DFT results

AgBi2S3F (P2_1/m) by B3PW91 → photon energy at which the absorption coefficient reaches 10 μm⁻¹ 2.705 eV, power reflection coefficient at 589 nm 34.94 %, refractive index n (λ = 589 nm) 3.891, imaginary part of the refractive index at 589 nm 0.018, refractive index n (λ = 193 nm) 1.745, imaginary part of the refractive index at 193 nm 2.455